{"formula": "In3Al3As2Sb4", "sg": "P3m1", "xc": "SevenNet-l3i5 (machine-learned potential)", "lowest optical phonon at the zone centre (negative if imaginary) [cm⁻¹]": 21.57}
{"formula": "BiRhI6", "sg": "C2", "xc": "HSE06+D3(BJ)", "lowest optical phonon at the zone centre (negative if imaginary) [cm⁻¹]": 21.24}
{"formula": "Al4AsP2Sb", "sg": "Pmm2, no. 25", "xc": "PBEsol", "lowest optical phonon at the zone centre (negative if imaginary) [cm⁻¹]": 67.03}
{"formula": "L12 Pd3V", "case": "+0.75% uniaxial strain along [111]", "xc": "PET-OMat-S (machine-learned potential)", "remark": "not the ground state", "lowest optical phonon at the zone centre (negative if imaginary) [cm⁻¹]": 129.5}
{"formula": "Rb2TlInO4", "sg": "P2/m", "case": "-1% biaxial strain in the (010) plane", "xc": "r²SCAN+D3(BJ)-ATM", "lowest optical phonon at the zone centre (negative if imaginary) [cm⁻¹]": 77.93, "mean electronic relative permittivity": 4.195, "long-wavelength refractive index (mean over directions)": 2.048}
{"formula": "SrIn2O4", "sg": "Pnma", "xc": "PBEsol", "lowest optical phonon at the zone centre (negative if imaginary) [cm⁻¹]": 68.95}
{"formula": "AlIn6P6Sb", "sg": "R3m, no. 160", "xc": "r2SCAN", "lowest optical phonon at the zone centre (negative if imaginary) [cm⁻¹]": 26.40}
{"formula": "As2Ga3InSb2", "sg": "R3m, no. 160", "case": "+1.5% biaxial strain in the (11-20) plane", "xc": "PET-OMat-S (machine-learned potential)", "lowest optical phonon at the zone centre (negative if imaginary) [cm⁻¹]": 29.00}